Computed values

| formula | space group | system | functional | remark | result |
|---|---|---|---|---|---|
| tetragonal Cs$_{2}$GeF$_{2}$Cl$_{4}$ (100) | I4/mmm, #139 | 14.0 Å film | DFT (LDA) | - | E$_{vac}$ − E$_{CBM}$ 3.77 eV |
| tetragonal Cu$_{6}$MnO$_{8}$ | I4/mmm, #139 | Bi replacing Cu ($\mathrm{Bi_{Cu}}$), 1 in 12 | hybrid DFT (HSE06) | doubtful | net μ$_{spin}$ per cell 4.009 Bohr magnetons; maximum spin magnetic moment on a single atom 3.892 Bohr magnetons |
| hexagonal CaCu$_{2}$Si | P6$_{3}$/mmc, #194 | Zn replacing Cu ($\mathrm{Zn_{Cu}}$), 1 in 16 | PET-OMat-S (machine-learned potential) | - | energy of substitution 0.23 eV |
| FeCo3 | I4/mmm | (100) surface, 3.5 Å film | hybrid DFT (HSE06) | doubtful | workfunction 3.97 eV |